Computed values

LAK on r2SCAN geometries gives a Ga atom (bonded to 4 O; 3.68 Å from the defect) at an O vacancy holding one H (charge +1; as H on metal; the missing O was bonded to 3 In; nearest metals In at 2.2 Å, In at 2.2 Å, In at 3.0 Å, Zn at 3.2 Å and In at 3.7 Å) in low-density non-crystalline InGaZnO4 (mass density 4.75 g/cm³) (remark: such values missed their lab check; a learned potential made the glass) a quadrupole coupling C_Q of ⁷¹Ga of 19.5 MHz.

r2SCAN gives a Ga atom (neighbours O at 1.82, 1.83, 1.85 and 1.91 Å; nearest metal Ga at 2.91 Å; 2.4 Å from the defect) at interstitial H (charge +1; as a hydroxyl; nearest metals Ga at 2.4 Å, Ga at 2.6 Å, In at 2.8 Å, Zn at 3.1 Å and In at 3.3 Å) in amorphous oxide with a metal composition of In:Ga:Zn = 1:1:2 (remark: such values missed their lab check; a learned potential made the glass) a quadrupole coupling C_Q of ⁷¹Ga of 17.5 MHz and a field-gradient asymmetry η of 0.08.

HSE06 on r2SCAN geometries gives a Ga atom (bonded to 4 O; 3.70 Å from the defect) at interstitial H (charge -1; as H on metal; nearest metals Ga at 1.9 Å, In at 2.0 Å, Zn at 2.5 Å, In at 3.0 Å and In at 3.1 Å) in amorphous oxide with a metal composition of In:Ga:Zn = 2:1:1 (remark: such values missed their lab check; a learned potential made the glass; usually not the lowest form at this charge) a quadrupole coupling C_Q of ⁷¹Ga of 16.1 MHz.

LAK on r2SCAN geometries gives a Ga atom (bonded to 5 O; 3.73 Å from the defect) at an O vacancy holding one H (charge +1; as H on metal; the missing O was bonded to 3 In; nearest metals In at 2.1 Å, In at 2.2 Å, In at 2.4 Å, In at 3.1 Å and In at 3.2 Å) in amorphous oxide with a metal composition of In:Ga:Zn = 4:2:3 (remark: such values missed their lab check; a learned potential made the glass) a quadrupole coupling C_Q of ⁷¹Ga of -12.5 MHz.

LAK on r2SCAN geometries predicts that a Ga atom (bonded to 4 O at 1.78 to 1.90 Å) in amorphous Ga-Zn oxide (Ga:Zn = 1:1) (defect-free, quenched sample 1) (remark: such values missed their lab check; a learned potential made the glass) has a quadrupole coupling C_Q of ⁷¹Ga of -22.7 MHz.

HSE06 on r2SCAN geometries predicts that a Ga atom (bonded to 4 O; 3.55 Å from the defect) at an O vacancy holding one H (charge -1; as H on metal; the missing O was bonded to 1 In and 3 Ga; nearest metals In at 2.0 Å, Ga at 2.1 Å, Ga at 2.2 Å, Ga at 2.4 Å and Ga at 3.2 Å) in amorphous In-Ga-O with In:Ga = 1:2 (remark: such values missed their lab check; a learned potential made the glass; metals trap two of the electrons, and in HSE06 such forms are almost never as stable as charge +1) has a quadrupole coupling C_Q of ⁷¹Ga of 17.2 MHz.

LAK on r2SCAN geometries gives a Ga atom (bonded to 4 O; 2.75 Å from the defect) at an O vacancy holding one H (charge -1; as H on metal; the missing O was bonded to 4 Zn; nearest metals Zn at 1.6 Å, Zn at 1.8 Å, Zn at 1.9 Å, Zn at 2.1 Å and Zn at 2.9 Å) in amorphous Ga-Zn oxide (Ga:Zn = 1:2) (remark: such values missed their lab check; a learned potential made the glass; it may ionize in a larger cell; metals trap two of the electrons, and in HSE06 such forms are almost never as stable as charge +1) a quadrupole coupling C_Q of ⁷¹Ga of 11.1 MHz.

HSE06 on r2SCAN geometries predicts that a Ga atom (bonded to 5 O; to 4 O without the defect; 3.26 Å from the defect) at an O vacancy (charge +2; the missing O was bonded to 3 Ga; nearest metals Ga at 2.5 Å, Ga at 2.7 Å, Ga at 3.3 Å, Zn at 3.3 Å and Zn at 3.4 Å) in amorphous oxide with a metal composition of In:Ga:Zn = 1:2:1 (remark: such values missed their lab check; a learned potential made the glass; includes a lasting rearrangement of the glass) has a quadrupole coupling C_Q of ⁷¹Ga of 23.6 MHz.